Simulation summary

Crystal & Space group & System & Method & Remark & Result \\
\hline
Al$_3$Pd$_2$ & P$\bar{3}$m1 & Al$_{i}$ & RPBE + defect scattering theory & not checked against measurements & Tr(Δρ$_0$)/(3c) (c → 0) 4.73 μΩ cm per at.% \\
the reaction CH3C(O)CHC(CH2)O* → CH2C(O)CHC(CH2)O* + H* on Co(0001) & - & - & r2SCAN+rVV10//rev-vdW-DF2 & not checked against measurements & energy of reaction with all species adsorbed separately -0.29 eV \\
CH3CH(CH3)CH(CH3)CH3 adsorbed on Ru(10-15) & - & - & RPBE//rev-vdW-DF2 & the same calculation in rev-vdW-DF2 missed its lab check & adsorption energy ΔE$_{ads}$ (exothermic negative) 0.34 eV; reaction energy of formation from gaseous CH$_4$ and gaseous H$_2$ 4.41 eV \\
N(CH$_3$)$_2$(ads) on IrAl(110), mixed Al–Ir termination & - & 1.02 nm² of surface per periodic cell & rev-vdW-DF2 & not checked against measurements; the surface itself rearranges; a forced packing, past saturation & mean formation energy per adsorbate at 6.8 per nm², referenced to CH$_4$(g), NH$_3$(g) and H$_2$(g) 2.48 eV; mean formation energy per adsorbate at 7.8 per nm², referenced to CH$_4$(g), NH$_3$(g) and H$_2$(g) 3.11 eV \\